{"formula": "GeLi2O3", "sg": "Cmc21, #36", "xc": "PBE0", "high-frequency dielectric constant ε∞": 2.75}
{"formula": "tetragonal KN3", "xc": "PBE+D3", "high-frequency dielectric constant ε∞": 2.55, "experiment": "electronic permittivity 2.3"}
{"formula": "barite-type ClKO4", "xc": "B3LYP", "high-frequency dielectric constant ε∞": 2.07}
{"formula": "scheelite-type CaMoO4", "sg": "I41/a", "xc": "BLYP", "high-frequency dielectric constant ε∞": 3.77}
{"formula": "Bi12GeO20", "sg": "I23, #197", "xc": "PBE0", "high-frequency dielectric constant ε∞": 5.24}
{"formula": "BaGa2Si2O8", "sg": "C2/c", "case": "on the r2SCAN+rVV10 structure", "xc": "r²SCAN", "high-frequency dielectric constant ε∞": 2.71}
{"formula": "B1 PbSe", "case": "on the r2SCAN+rVV10 structure", "xc": "r²SCAN+rVV10 with independent particles and HSE06's gap", "high-frequency dielectric constant ε∞": 16.8, "experiment": "electronic permittivity 25 (optical frequency)"}
{"formula": "BaCuO5Sm2", "sg": "Pnma, #62", "xc": "DFT-LDA", "high-frequency dielectric constant ε∞": 9.07}
{"formula": "Al2Be3O18Si6 beryl", "xc": "PBE0", "high-frequency dielectric constant ε∞": 2.39}
{"formula": "tetragonal spinel LiNbO4Zn", "xc": "B3LYP", "high-frequency dielectric constant ε∞": 3.93}
{"formula": "Li2SO4·H2O", "sg": "P21, #4", "xc": "RPBE", "high-frequency dielectric constant ε∞": 2.14}
{"formula": "c-Si", "xc": "HSEsol", "high-frequency dielectric constant ε∞": 11.3, "experiment": "electronic permittivity 11.9 (300 K)"}